Calculations on P4/nmm LaCuOS(001) on P4/nmm BaZrN2(001), fit 2 with r²SCAN+rVV10 yield a work of separation of 1.65 J/m^2, a closest atomic contact across the interface of 1.76 Å and an interfacial dipole shift of 2.71 eV.